- Ir1 O4 Rb4 (C2/m, No. 12), (010) slab, 6.5 Å film: DFT-PBEsol (remark: doubtful: two programs disagree under PBEsol) magnetization M 0.33 Bohr magnetons per atom
- Au1 Cr1 Te2 (R3̄m, No. 166): OFR2 magnetization M 0.75 Bohr magnetons per atom
- Fe1 P1 Ti1 (P6̄2m, No. 189), (101̄0) slab, 5.1 Å film: optB86b-vdW+SOC magnetization M 0.34 Bohr magnetons per atom
- Co2 Ga1 Y2 (C2/c, No. 15): DFT (r2SCAN) magnetization M 0.18 Bohr magnetons per atom
- Co4 Cu1 Ti5 (P4/mmm, No. 123), (101) slab, 11.5 Å film: DFT (r2SCAN) (remark: doubtful) magnetization M 0.44 Bohr magnetons per atom
- MgCoAs (Pnma), (110) surface, 6.7 Å film: DFT (r2SCAN) (remark: doubtful) magnetization M 0.25 Bohr magnetons per atom
- Co5 Ni1 Rh2 (R3m, No. 160), (112̄0) slab, 5.1 Å film: DFT (r2SCAN) magnetization M 1.56 Bohr magnetons per atom
- Co1 Fe1 Ni6 (Cmcm, No. 63): r²SCAN+rVV10 magnetization M 1.17 Bohr magnetons per atom
- ZrFeSb (P63mc), (11-20) surface, 10.8 Å film: HISS magnetization M 0.76 Bohr magnetons per atom
- Co8Pt3 (C2/m), (100) surface, 11.7 Å film: r²SCAN+rVV10 magnetization M 1.54 Bohr magnetons per atom
- La1 N2 V1 (P3₁21, No. 152), (101̄0) slab, 16.0 Å film: HSE12s magnetization M 0.29 Bohr magnetons per atom
- β-nickel pyrophosphate, (110) slab, 9.9 Å film: DFT-PBEsol (remark: not the ground state) magnetization M 0.36 Bohr magnetons per atom
- Co6 Ir3 Rh1 Ru4 (Pm, No. 6): DFT (r2SCAN) magnetization M 0.92 Bohr magnetons per atom
- B1 Fe1 Sr1 (P4/nmm, No. 129), (100) slab, 5.5 Å film: DFT-PBEsol magnetization M 0.23 Bohr magnetons per atom
- Ba2 Mn1 Se6 Ti1, film with its surfaces parallel to the (101̄0) planes, about 12 Å thick: DFT-PBEsol (remark: not the ground state) magnetization M 0.28 Bohr magnetons per atom
- Sr3Rh4Zn2, (001) film, about 8 Å thick (on the ordered crystal's own axes), with Ir for the outermost Rh: DFT-PBEsol magnetization M 0.13 Bohr magnetons per atom
- Co2PtAl3, (110) film, about 8 Å thick (on the ordered crystal's own axes): hybrid DFT (HSE06) magnetization M 0.38 Bohr magnetons per atom
- F8 Ni1 Pd2 (C2/m, No. 12): DFT (r2SCAN) (remark: not the ground state; doubtful) magnetization M 0.21 Bohr magnetons per atom
- Al4 Ge3 Mn4 Si1 (I4mm, No. 107): optPBE-vdW magnetization M 0.54 Bohr magnetons per atom
- hematite (ferric oxide), (112̄0) slab, 4.7 Å film: hybrid DFT (HSE06) magnetization M 1.60 Bohr magnetons per atom
- NpCu2Ge2 (I4/mmm), (100) surface, 6.0 Å film: DFT (r2SCAN) magnetization M 0.90 Bohr magnetons per atom
- Fe2 Mo1 Pt3 (P4/mmm, No. 123): OFR2 magnetization M 1.13 Bohr magnetons per atom
- Au1 Sn1 Tm1 (F4̄3m, No. 216): DFT (r2SCAN) magnetization M 0.56 Bohr magnetons per atom
- Co1 Cu1 Pt1 (P4mm, No. 99), (110) slab, 3.8 Å film: DFT (r2SCAN) magnetization M 0.78 Bohr magnetons per atom
- Al1 Co2 Ni1 Pt2 (P4mm, No. 99), (110) slab, 7.6 Å film: HSE03 magnetization M 0.83 Bohr magnetons per atom
- KCrS₂ (potassium chromium disulfide) (P3̄m1, No. 164): DFT (LDA) magnetization M 0.75 Bohr magnetons per atom
- double perovskite Ca₂CoTeO₆, (010) slab, 8.4 Å film: r²SCAN+rVV10 magnetization M 0.37 Bohr magnetons per atom
- Ba2 Ni1 Pt1 (R3m, No. 160), (112̄0) slab, 6.5 Å film: optPBE-vdW magnetization M 0.09 Bohr magnetons per atom
- Al1 Mo4 S8 (I4̄m2, No. 119), (001) slab, 9.7 Å film: DFT-PBEsol magnetization M 0.04 Bohr magnetons per atom
- spinel Mg₂VO₄: DFT (r2SCAN) magnetization M 0.14 Bohr magnetons per atom
- HfVW2O10 (Cm): DFT-PBEsol magnetization M 0.04 Bohr magnetons per atom
- CmCl₃ (P6₃/m, No. 176), (0001) slab, 10.3 Å film: optPBE-vdW magnetization M 1.75 Bohr magnetons per atom